First-principles data

The (10-10) surface of Ti3Ir2In3 in P-62m (19.0 Å film) was studied in DFT (r2SCAN), where its calculated band gap equals 0.0 eV.
Within DFT (r2SCAN), Sr3Cu2O5 in Immm is found to have a calculated band gap of 0.0 eV.
The (010) surface of Na4GaI5 in C2/m (9.1 Å film) was studied in hybrid DFT (HSE06), where its calculated minimum direct energy gap equals 3.787 eV.
A substitutional silicon impurity at the tin site (5-fold site) in Ba2Pd4AuSn3 in P-4m2 (x_Si = 8.33%) was studied in DFT (r2SCAN), where its lattice parameter a equals 4.693 angstrom, its c lattice constant equals 10.79 angstrom, its doped-site bond distance d_avg, averaged over the 5 nearest neighbours equals 2.409 angstrom and its ΔV/V (per-atom volumes) equals -1.429 %.